HSE gives BaPtZnIn (space group Cm, no. 8) a calculated band gap of 0.00 eV.